{"compound": "hydrogen loss from adsorbed Si2H6 (Si2H6* → SiH3SiH2* + H*) on the Si-terminated C54-TiSi2(111) slab carrying 3.7 preadsorbed N(CH3)2/nm²", "system": "slab cell with a surface area of 1.36 nm²", "method": "rev-vdW-DF2", "remark": "this method missed its lab check on clean surfaces' barriers; an adsorbed state may be short-lived; it may split as it lands; the layer rearranges into a higher form than its reference, and a lower one may exist; the barrier may be far too high, as the top wasn't joined to the reactant; no saddle, as the path falls straight to the products", "top of the proposed energy profile, referenced to the adsorbed reactant [eV]": 0.75}
{"compound": "reaction Rh(MeCp)(chd)* → Rh(chd)* + (MeCp)* on Rh(211)", "system": "chd: 1,3-cyclohexadiene", "method": "r2SCAN+rVV10//rev-vdW-DF2", "remark": "the same calculation in rev-vdW-DF2 missed its lab check; no saddle, as the path falls straight to the products; the slab's lower magnetic state isn't used", "top of the proposed energy profile, referenced to the adsorbed reactant [eV]": 0.13, "barrier along the proposed path, relative to the gas-phase reactant [eV]": -3.57}
{"compound": "ligand loss from Al(CH3CH(CH2)CH3)2Cl* to give Al(CH3CH(CH2)CH3)Cl* and CH3CH(CH2)CH3* on aluminum/cobalt-terminated CoAl(110)", "method": "RPBE//rev-vdW-DF2", "remark": "no saddle, as the path falls straight to the products; the top lies below the separated reactants or products", "top of the proposed energy profile, referenced to the adsorbed reactant [eV]": -0.02, "barrier along the proposed path, relative to the gas-phase reactant [eV]": -0.22}
{"compound": "the reaction SiOH* → OH* + Si* on Si-terminated tetragonal WSi2(112)", "method": "r2SCAN+rVV10//rev-vdW-DF2", "remark": "the same calculation in rev-vdW-DF2 missed its lab check; no saddle, as the path falls straight to the products", "top of the proposed energy profile, referenced to the adsorbed reactant [eV]": 0.51}